First-principles data

PET-OMat-S (machine-learned potential) run on HfNb₄N₅ [C2/m, #12] (remark: without LO-TO splitting) finished: maximum zone-center phonon frequency (no LO-TO splitting) = 627 cm⁻¹
rVV10 run on C₆H₈O₂ [C2/c, #15], pressure: 2 GPa (remark: without LO-TO splitting) finished: maximum zone-center phonon frequency (no LO-TO splitting) = 3137 cm⁻¹
PBEsol run on ZrIr6Al [P4/mmm] (remark: without LO-TO splitting) finished: maximum zone-center phonon frequency (no LO-TO splitting) = 281 cm⁻¹
SevenNet-l3i5 (machine-learned potential) run on ScCr₂B₆ [P6/mmm, #191] (remark: without LO-TO splitting) finished: maximum zone-center phonon frequency (no LO-TO splitting) = 971 cm⁻¹
EAM (force field) run on CoFe8Ni3 [P2/m] (remark: without LO-TO splitting) finished: maximum zone-center phonon frequency (no LO-TO splitting) = 312 cm⁻¹
PBEsol run on Ca₂YSe₃ [P3̄m1, #164] (remark: without LO-TO splitting) finished: maximum zone-center phonon frequency (no LO-TO splitting) = 242 cm⁻¹
PET-OMat-S (machine-learned potential) run on MnCo₄Ga₃ [Pmmm, #47] (remark: without LO-TO splitting) finished: maximum zone-center phonon frequency (no LO-TO splitting) = 279 cm⁻¹
MACE-MPA-0 (machine-learned potential) run on Ti₃Ni₁₃ [P6̄m2, #187] (remark: without LO-TO splitting) finished: maximum zone-center phonon frequency (no LO-TO splitting) = 267 cm⁻¹
PET-OMAD-S (machine-learned potential) run on Pb3Zn4S7 [Cm] (remark: without LO-TO splitting) finished: maximum zone-center phonon frequency (no LO-TO splitting) = 337 cm⁻¹
PET-OMAD-S (machine-learned potential) run on ordered Ti₀.₅Zr₀.₅Al₂ [F4̄3m, #216] (remark: without LO-TO splitting) finished: maximum zone-center phonon frequency (no LO-TO splitting) = 515 cm⁻¹
PET-OMat-S+D3(BJ) (machine-learned potential) run on CaGa2SSe3 [P1] (remark: without LO-TO splitting) finished: maximum zone-center phonon frequency (no LO-TO splitting) = 350 cm⁻¹
r2SCAN run on TaCoIrNi [Pmmm, #47] (remark: without LO-TO splitting) finished: maximum zone-center phonon frequency (no LO-TO splitting) = 255 cm⁻¹